Compound & Space group & Functional & Remark & Result \\
\hline
trigonal InMoHfN & P-3m1, #164 & MACE-MPA-0 (machine-learned potential) & - & second-order elastic constant C44 61.59 GPa; Hill-averaged Poisson ratio 0.297; longitudinal wave speed c_L in a polycrystal 4.539 km/s; transverse acoustic velocity v_T in polycrystalline form 2.440 km/s; Debye temperature from elastic wave velocities 321.8 K \\
trigonal Au2ScYGe2 & P3m1, #156 & PET-OMat-S (machine-learned potential) & - & second-order elastic constant C44 53.12 GPa; Hill-averaged Poisson ratio 0.294; longitudinal wave speed c_L in a polycrystal 4.092 km/s; transverse acoustic velocity v_T in polycrystalline form 2.211 km/s; Debye temperature from elastic wave velocities 270.1 K \\
Mg6Pd2Ga & P-3m1 & PET-MAD-S 1.6 (machine-learned potential) & - & second-order elastic constant C44 14.90 GPa; Hill-averaged Poisson ratio 0.342; longitudinal wave speed c_L in a polycrystal 4.430 km/s; transverse acoustic velocity v_T in polycrystalline form 2.172 km/s; Debye temperature from elastic wave velocities 277.2 K \\
trigonal HgCd3Se2Te2 & P3m1, #156 & PET-OMat-S (machine-learned potential) & - & second-order elastic constant C44 11.88 GPa; Hill-averaged Poisson ratio 0.338; longitudinal wave speed c_L in a polycrystal 3.078 km/s; transverse acoustic velocity v_T in polycrystalline form 1.522 km/s; Debye temperature from elastic wave velocities 158.2 K \\
tetragonal Zn2Y2AsSbO2 & P4mm, #99 & PET-MAD-S 1.6 (machine-learned potential) & - & second-order elastic constant C44 16.48 GPa; Hill-averaged Poisson ratio 0.326; longitudinal wave speed c_L in a polycrystal 4.316 km/s; transverse acoustic velocity v_T in polycrystalline form 2.195 km/s; Debye temperature from elastic wave velocities 277.6 K \\
HfZrMoN3 & P-6m2 & PET-MAD-S 1.6 (machine-learned potential) & - & second-order elastic constant C44 141.2 GPa; Hill-averaged Poisson ratio 0.243; longitudinal wave speed c_L in a polycrystal 6.628 km/s; transverse acoustic velocity v_T in polycrystalline form 3.859 km/s; Debye temperature from elastic wave velocities 572.0 K \\
tetragonal HgLuYO2 & I4mm, #107 & MACE-MPA-0 (machine-learned potential) & doubtful: it relaxed to a cell whose proportions differ from the given one's by over 8% & second-order elastic constant C44 14.34 GPa; Hill-averaged Poisson ratio 0.301; longitudinal wave speed c_L in a polycrystal 3.441 km/s; transverse acoustic velocity v_T in polycrystalline form 1.837 km/s; Debye temperature from elastic wave velocities 227.7 K \\
cubic TiAg3NaS4 & P-43m, #215 & PBEsol & - & second-order elastic constant C44 9.39 GPa; Hill-averaged Poisson ratio 0.353; longitudinal wave speed c_L in a polycrystal 3.755 km/s; transverse acoustic velocity v_T in polycrystalline form 1.788 km/s; Debye temperature from elastic wave velocities 210.0 K \\
rhombohedral Al4InAs4Sb & R3m, #160 & PET-OMat-S (machine-learned potential) & - & second-order elastic constant C44 28.45 GPa; Hill-averaged Poisson ratio 0.262; estimated Vickers hardness (empirical correlation) 4.931 GPa; longitudinal wave speed c_L in a polycrystal 4.954 km/s; transverse acoustic velocity v_T in polycrystalline form 2.814 km/s; Debye temperature from elastic wave velocities 314.6 K \\
rhombohedral ZrHf3Cl8 & R3m, #160 & PET-OMat-S+D3(BJ) (machine-learned potential) & - & second-order elastic constant C44 5.60 GPa; maximum zone-centre vibrational frequency of the computational cell 318.2 1/cm; formation energy referenced to the R3m phases of ZrCl2 and HfCl2 0.146 meV/atom; Hill-averaged Poisson ratio 0.227 \\
tetragonal Zn2AuYGe & I4mm, #107 & PET-OMat-S (machine-learned potential) & - & second-order elastic constant C44 37.58 GPa; Hill-averaged Poisson ratio 0.307; longitudinal wave speed c_L in a polycrystal 4.003 km/s; transverse acoustic velocity v_T in polycrystalline form 2.114 km/s; Debye temperature from elastic wave velocities 262.6 K \\
rhombohedral SnInYSrO6 & R3, #146 & MACE-MPA-0 (machine-learned potential) & - & second-order elastic constant C44 45.15 GPa; Hill-averaged Poisson ratio 0.318; longitudinal wave speed c_L in a polycrystal 5.811 km/s; transverse acoustic velocity v_T in polycrystalline form 3.003 km/s; Debye temperature from elastic wave velocities 408.9 K \\
rhombohedral InLiO2 & R-3m, #166 & MACE-MPA-0 (machine-learned potential) & - & second-order elastic constant C44 29.49 GPa; Hill-averaged Poisson ratio 0.302; longitudinal wave speed c_L in a polycrystal 5.172 km/s; transverse acoustic velocity v_T in polycrystalline form 2.752 km/s; Debye temperature from elastic wave velocities 407.9 K \\
MgCdZn3S5 & R3m & PET-OMat-S+D3(BJ) (machine-learned potential) & - & second-order elastic constant C44 19.10 GPa; Hill-averaged Poisson ratio 0.340; longitudinal wave speed c_L in a polycrystal 5.093 km/s; transverse acoustic velocity v_T in polycrystalline form 2.509 km/s; Debye temperature from elastic wave velocities 303.6 K \\
rhombohedral LuRb3Cl6 & R-3, #148 & PBEsol & - & second-order elastic constant C44 5.16 GPa; Hill-averaged Poisson ratio 0.344; longitudinal wave speed c_L in a polycrystal 2.619 km/s; transverse acoustic velocity v_T in polycrystalline form 1.277 km/s; Debye temperature from elastic wave velocities 132.1 K \\
rhombohedral LuLaZnSiO6 & R3, #146 & SevenNet-0 (machine-learned potential) & - & second-order elastic constant C44 54.59 GPa; Hill-averaged Poisson ratio 0.321; longitudinal wave speed c_L in a polycrystal 5.768 km/s; transverse acoustic velocity v_T in polycrystalline form 2.960 km/s; Debye temperature from elastic wave velocities 440.3 K \\